{"compound": "orthorhombic Ba₂PF", "space_group": "Pnma", "method": "r2SCAN", "mean atomic volume [A^3/atom]": 31.3}
{"compound": "cubic LiV₂Mn₆Ru₁₆Al₆Si", "space_group": "Fm3̄m", "method": "r2SCAN", "mean atomic volume [A^3/atom]": 13.0}
{"compound": "hexagonal VMo₃N₄", "space_group": "P6₃mc", "method": "PBEsol", "mean atomic volume [A^3/atom]": 9.5}
{"compound": "hexagonal Fe₅N", "space_group": "P6̄m2", "method": "r2SCAN", "mean atomic volume [A^3/atom]": 11.1}